DFT results

## HfZrS4, sheet
HSE06@PBE results
computed E_g: 2.08 eV

## AuAg3 (Cmmm, no. 65), uniaxial strain ε = +1.5% along [001]
GGA-PBE results
density of states N(E) averaged over approximately E_F ± 0.2 eV: 0.280 states/eV per atom
uniaxial stress (+ tensile, − compressive): 1.580 GPa